Calculated properties

MACE-MPA-0 (machine-learned potential) run on trigonal ordered Hg0.5Cd0.5Se (P3m1, #156) (remark: without LO-TO splitting) finished: ω_max(Γ) = 160 cm-1
bond-order (force field) run on rhombohedral ordered Cd0.5Zn0.5Te (R3m, #160), -2% isotropic strain within the (0001) plane finished: strain energy = 4.957 meV atom⁻¹, average in-plane stress (tensile positive) = -1.393 GPa